Computed values

Bi2SnPd6 [Cm], antimony dopant on a tin site, on 1 of 4 sublattice sites
functional: BLYP
mean density of states in a window of roughly ±0.4 eV centred on EF: 0.394 states/eV per atom

Nb14WFe [P4/mmm], neutral Fe-on-Nb antisite (site 2 of 5), 32-atom cell
functional: HISS
mean density of states in a window of roughly ±0.4 eV centred on EF: 0.805 states/eV per atom

full-Heusler GaCo2V, aluminum dopant on a cobalt site, on 1 of 16 sublattice sites
functional: PBEsol
mean density of states in a window of roughly ±0.4 eV centred on EF: 0.775 states/eV per atom
DOS spin polarization near EF: 28.51 %
net spin magnetization integrated over the cell: 15.96 Bohr magnetons
largest local magnetic moment (spin contribution): 1.012 Bohr magnetons

ZrCuGa [Imm2], neutral Cu-on-Ga antisite, 24-atom cell
functional: SOGGA
mean density of states in a window of roughly ±0.4 eV centred on EF: 0.723 states/eV per atom

Al2Ta5ZrC4 [P-3m1], vanadium dopant on a tantalum site (site 3 of 3), on 1 of 20 sublattice sites
functional: r²SCAN+SOC
mean density of states in a window of roughly ±0.4 eV centred on EF: 0.272 states/eV per atom

CuLaMg4 [P-62m], tin dopant on a magnesium site (next to 2 Cu, 2 La and 8 Mg), on 1 of 24 sublattice sites
functional: LDA
mean density of states in a window of roughly ±0.4 eV centred on EF: 0.538 states/eV per atom

Ni2RhCr [F222]
functional: r2SCAN
remark: doubtful
mean density of states in a window of roughly ±0.4 eV centred on EF: 1.127 states/eV per atom
largest local magnetic moment (spin contribution): 2.581 Bohr magnetons

Al3B4N6As [R3m]
functional: r²SCAN+SOC
mean density of states in a window of roughly ±0.4 eV centred on EF: 0.052 states/eV per atom

Nb2Ti2CN3 [P4/mmm], neutral antisite carbon on the nitrogen sublattice (next to 2 Nb and 4 Ti), 32-atom supercell
functional: r²SCAN+D3(BJ)-ATM
mean density of states in a window of roughly ±0.4 eV centred on EF: 0.397 states/eV per atom

ZnMn2O6 [P-31m], neutral copper in an interstitial position, 27-atom supercell
functional: AM05
remark: doubtful
mean density of states in a window of roughly ±0.4 eV centred on EF: 0.393 states/eV per atom
DOS spin polarization near EF: 78.79 %
net spin magnetization integrated over the cell: 13.03 Bohr magnetons
largest local magnetic moment (spin contribution): 2.428 Bohr magnetons

Al3Pd4La2Si [P-4m2]
functional: r²SCAN+SOC
mean density of states in a window of roughly ±0.4 eV centred on EF: 0.591 states/eV per atom

Ir3Ni5Si8 [Cm], neutral Ir vacancy (6-fold site), 32-atom cell
functional: TM
mean density of states in a window of roughly ±0.4 eV centred on EF: 0.250 states/eV per atom